First-principles data

Q: What does r²SCAN give for tetragonal ErOs2Si2 (I4/mmm)?
A: The superconducting transition temperature for μ* = 0.10 without 4f moments is 0.37 K and the superconducting transition temperature for μ* = 0.16 without 4f moments is 0.00 K.

Q: What does r²SCAN give for HoNiGe3 (Cmmm)?
A: The superconducting transition temperature for μ* = 0.10 without 4f moments is 1.1 K and the superconducting transition temperature for μ* = 0.16 without 4f moments is 0.26 K.

Task: estimate the r²SCAN result for orthorhombic PrNiGe2 (Cmcm).
Answer: superconducting transition temperature for μ* = 0.10 without 4f moments 0.67 K and superconducting transition temperature for μ* = 0.16 without 4f moments 0.00 K

Task: estimate the r²SCAN result for Er6Cu16Al7 (Fm-3m).
Answer: superconducting transition temperature for μ* = 0.10 without 4f moments 0.00 K and superconducting transition temperature for μ* = 0.16 without 4f moments 0.00 K

Task: estimate the r²SCAN result for Ho2Mo2C3 (C2/m).
Answer: superconducting transition temperature for μ* = 0.10 without 4f moments 2.5 K and superconducting transition temperature for μ* = 0.16 without 4f moments 0.62 K

Task: estimate the r²SCAN result for rhombohedral Sm3Rh2 (R-3).
Answer: superconducting transition temperature for μ* = 0.10 without 4f moments 1.3 K and superconducting transition temperature for μ* = 0.16 without 4f moments 0.45 K

Task: estimate the PBEsol result for orthorhombic NdRe4Si2 (Pnnm).
Answer: superconducting transition temperature for μ* = 0.10 without 4f moments 1.4 K and superconducting transition temperature for μ* = 0.16 without 4f moments 0.36 K

Task: estimate the r²SCAN result for CsCl-type NdTl.
Answer: superconducting transition temperature for μ* = 0.10 without 4f moments 0.00 K and superconducting transition temperature for μ* = 0.16 without 4f moments 0.00 K

Task: estimate the r²SCAN result for hexagonal DyPt4In4 (P6_3/mmc).
Answer: superconducting transition temperature for μ* = 0.10 without 4f moments 0.10 K and superconducting transition temperature for μ* = 0.16 without 4f moments 0.00 K

Task: estimate the r²SCAN result for orthorhombic Ho2Ni2Pb (Cmmm).
Answer: superconducting transition temperature for μ* = 0.10 without 4f moments 0.44 K and superconducting transition temperature for μ* = 0.16 without 4f moments 0.00 K

Q: What does r²SCAN give for hexagonal DyPtAs (P6_3/mmc)?
A: The superconducting transition temperature for μ* = 0.10 without 4f moments is 0.00 K and the superconducting transition temperature for μ* = 0.16 without 4f moments is 0.00 K.

Task: estimate the r²SCAN result for orthorhombic TmRuGe (Pnma).
Answer: superconducting transition temperature for μ* = 0.10 without 4f moments 3.3 K and superconducting transition temperature for μ* = 0.16 without 4f moments 1.4 K

Task: estimate the r²SCAN result for Heusler DyPd2Sn.
Answer: superconducting transition temperature for μ* = 0.10 without 4f moments 6.4 K and superconducting transition temperature for μ* = 0.16 without 4f moments 5.0 K